compound	system	theory	remark	energy of molecular adsorption, with negative values meaning bound [eV]
amorphous HfO$_{2}$ with 6.7 OH/nm²	HfCl4 adsorbed on a full inhibitor layer of CF3COOH (bound by CF3COOH + OH* → C2O2F3* + H2O; 4.2 per nm²), 1.19 nm² periodic slab model	ωB97M-V//r2SCAN+rVV10	not checked against measurements; one patch of a glass that a learned potential made	-0.56
clean (100)-oriented TiN surface	RuO4 adsorbed on a full inhibitor layer of butyltrihydroxysilane (bound by Si(nBu)(OH)3 → SiC4H11O3* + ½ H2; 5.6 per nm²), 1.78 nm² periodic slab model	r2SCAN+rVV10	not checked against measurements	-0.63